{"formula": "η-Ta2N3", "xc": "r²SCAN", "ΔH_f [eV atom⁻¹]": -1.24}
{"formula": "Ca4 Co1 O6", "sg": "No. 167", "xc": "r²SCAN+U", "ΔH_f [eV atom⁻¹]": -2.68}
{"formula": "ScV3O9", "sg": "C2/c", "xc": "r²SCAN+U", "ΔH_f [eV atom⁻¹]": -2.65}
{"formula": "Ag2 Be1 S4 Si1", "sg": "No. 82", "xc": "HSE06", "ΔH_f [eV atom⁻¹]": -0.66}
{"formula": "Al2 In1 Na1 Te4", "sg": "No. 97", "xc": "r²SCAN+rVV10", "ΔH_f [eV atom⁻¹]": -0.63}
{"formula": "Ag12 Al8 Cl1 Rb4", "sg": "No. 44", "case": "no spin", "xc": "r²SCAN", "ΔH_f [eV atom⁻¹]": -0.17}
{"formula": "Sr24MgIr7O48", "sg": "P-1", "xc": "r²SCAN", "ΔH_f [eV atom⁻¹]": -2.28}
{"formula": "ordered Hf0.875Zr0.125O2", "sg": "No. 119", "xc": "r²SCAN", "ΔH_f [eV atom⁻¹]": -3.75}